Calculated properties

monoclinic SrMo2O2(P2O7)2 (100) surface [P21/c, No. 14], outermost layer O, subsurface half a plane of O, O, Mo and P, from the bulk band edges; r2SCAN+U; E_vac − E_CBM 5.86 eV
SrRu2O6 [P-31m], (0001) surface, ending in half a plane of Sr over 3 O, from the bulk band edges; HSE06 hybrid DFT; E_vac − E_CBM 2.30 eV
monoclinic Cs2CrH4F10 (001) surface [P21/c, No. 14], outermost layer half a plane of F, subsurface H, half a plane of F and Cs, from the bulk band edges; r2SCAN+U; E_vac − E_CBM 6.85 eV
rutile SnO2 [P42/mnm], (100) surface, ending in O over Sn, from the bulk band edges; HSE06 hybrid DFT; E_vac − E_CBM 6.47 eV [observed: SnO2 (P42/mnm): electron affinity 4.45 eV]
cubic GaAl3N4 (210) surface [P-43m, No. 215], outermost layer Ga (out of GaAl), subsurface half a plane of N, half a plane of Al and 2 N, from the bulk band edges; r2SCAN meta-GGA; E_vac − E_CBM 1.39 eV
LuNb6Cl18 [R-3], (10-14) surface, ending in Cl over Cl, Cl, Cl, Nb and Cl, from the bulk band edges; HSE06 hybrid DFT; E_vac − E_CBM 5.39 eV
ZnTaO3 [P-1], (010) surface, ending in Ta over half a plane of O and Zn, from the bulk band edges; HSE06 hybrid DFT; E_vac − E_CBM 4.36 eV
tetragonal Ba3Ti2O7 (001) surface [I4/mmm, No. 139], outermost layer BaO, subsurface TiO2, from the bulk band edges; r2SCAN meta-GGA; E_vac − E_CBM 0.99 eV
trigonal BaSr2O3 (10-10) surface [P-3m1, No. 164], outermost layer half a plane of BaO, subsurface SrO, from the bulk band edges; r2SCAN meta-GGA; E_vac − E_CBM 0.60 eV
monoclinic C8H12Li2N2O13 (100) surface [P21/m, No. 11], outermost layer 2 H, subsurface H2O4, from the bulk band edges; HSE06 hybrid DFT; E_vac − E_CBM 4.16 eV
monoclinic C12H10MgO5S (010) surface [C2/c, No. 15], outermost layer 2 H, subsurface C2H2, from the bulk band edges; HSE06 hybrid DFT; E_vac − E_CBM 1.20 eV
ScTaO4 [Pnc2], (010) surface, ending in O over O and ScTa, from the bulk band edges; r2SCAN meta-GGA; E_vac − E_CBM 4.00 eV
hexagonal LuCuO2 (10-10) surface [P63/mmc, No. 194], outermost layer CuO2, subsurface 2 Lu, from the bulk band edges; r2SCAN meta-GGA; E_vac − E_CBM 2.40 eV
orthorhombic C4H6MnO6 (010) surface [P212121, No. 19], outermost layer H, subsurface HO, O, H (out of C2H), half a plane of H, 2 C (out of C2H) and O, from the bulk band edges; HSE06 hybrid DFT; E_vac − E_CBM 1.83 eV
tetragonal Pb3SnTe4 (110) surface [P4/mmm, No. 123], outermost layer Pb3SnTe4, subsurface Pb3SnTe4, from the bulk band edges; r2SCAN+rVV10; E_vac − E_CBM 3.67 eV
tetragonal Zr3TiO8 (112) surface [I-42m, No. 121], outermost layer O, subsurface O and 2 O, from the bulk band edges; r2SCAN meta-GGA; E_vac − E_CBM 3.35 eV